1. ScGa on top of AlN(101̄0): r²SCAN γ_int 1.24 J m-2